Calculated properties

* homogeneous gas reaction Nb(CH$_{3}$)$_{3}$Cl$_{2}$ + OH → Nb(CH$_{2}$)(CH$_{3}$)$_{2}$Cl$_{2}$ + H$_{2}$O (abstraction route): PW6B95-D3(BJ)//ωB97X-D3(BJ) (remark: the same calculation in ωB97M-V missed its lab check on transition metals' reaction enthalpies; a species has a lower, rearranged form) ΔH$_{rxn}$ at 298 K -86.8 kJ/mol
* insertion reaction Ti(CH$_{3}$)Cl$_{3}$ + SiCl$_{2}$ → Ti(SiCl$_{2}$CH$_{3}$)Cl$_{3}$ in the gas phase: CCSD(T)//ωB97X-D3(BJ) (remark: the same calculation in ωB97M-V missed its lab check on transition metals' reaction enthalpies) ΔH$_{rxn}$ at 298 K -153.7 kJ/mol
* gas-phase ligand-exchange reaction RuOF$_{4}$ + Zn(C$_{2}$H$_{5}$)$_{2}$ → RuO(C$_{2}$H$_{5}$)F$_{3}$ + Zn(C$_{2}$H$_{5}$)F: PBE0-D3(BJ)//ωB97X-D3(BJ) (remark: not checked against measurements) ΔH$_{rxn}$ at 298 K -176.7 kJ/mol
* Ni(tmeda)Cl$_{2}$ + Cl → Ni(CH$_{3}$N(CH$_{2}$)CH$_{2}$CH$_{2}$N(CH$_{3}$)CH$_{3}$)Cl$_{2}$ + HCl (gas-phase abstraction), tmeda: tetramethylethylenediamine: PW6B95-D3(BJ)//ωB97X-D3(BJ) (remark: the same calculation in ωB97M-V missed its lab check on transition metals' reaction enthalpies; spin-contaminated) ΔH$_{rxn}$ at 298 K -93.8 kJ/mol